Computed values

Compound, Space group, Functional, Result
K2NaTlBr4, #10, r2SCAN+rVV10, mean Bader charge (K) 0.84 e; mean Bader charge (Na) 0.89 e; mean Bader charge (Tl) 0.65 e; mean Bader charge (Br) -0.80 e
Cs2NaSc3F12, R-3m, DFT-r2SCAN, mean Bader charge (Cs) 0.95 e; mean Bader charge (Na) 0.91 e; mean Bader charge (Sc) 2.25 e; mean Bader charge (F) -0.80 e
NbCoNiPt, #47, DFT-r2SCAN, mean Bader charge (Nb) 1.40 e; mean Bader charge (Co) -0.08 e; mean Bader charge (Ni) -0.20 e; mean Bader charge (Pt) -1.12 e
CaCu5-type NdIr5, -, DFT-r2SCAN, mean Bader charge (Nd) 1.75 e; mean Bader charge (Ir) -0.35 e
colquiriite-type LiCaNiF6, -, r2SCAN+U, mean Bader charge (Li) 0.92 e; mean Bader charge (Ca) 1.72 e; mean Bader charge (Ni) 1.90 e; mean Bader charge (F) -0.76 e
Zr4O, #148, DFT-r2SCAN, mean Bader charge (Zr) 0.37 e; mean Bader charge (O) -1.50 e
ZrTi2Rh4As4, Pm, DFT-r2SCAN, mean Bader charge (Zr) 1.72 e; mean Bader charge (Ti) 1.46 e; mean Bader charge (Rh) -0.61 e; mean Bader charge (As) -0.55 e
ZnNiFeF6, #102, r2SCAN+U, mean Bader charge (Zn) 1.53 e; mean Bader charge (Ni) 1.51 e; mean Bader charge (Fe) 1.61 e; mean Bader charge (F) -0.78 e
ZnGa4Al7, #164, DFT-r2SCAN, mean Bader charge (Zn) -0.43 e; mean Bader charge (Ga) -0.45 e; mean Bader charge (Al) 0.32 e
LaTiF7, #14, DFT-r2SCAN, mean Bader charge (La) 2.44 e; mean Bader charge (Ti) 2.57 e; mean Bader charge (F) -0.72 e
Fr3Mg2F7, #139, DFT-r2SCAN, mean Bader charge (Fr) 0.92 e; mean Bader charge (Mg) 1.80 e; mean Bader charge (F) -0.91 e
Pd9Ga2Bi, #123, DFT-r2SCAN, mean Bader charge (Pd) -0.23 e; mean Bader charge (Ga) 0.68 e; mean Bader charge (Bi) 0.72 e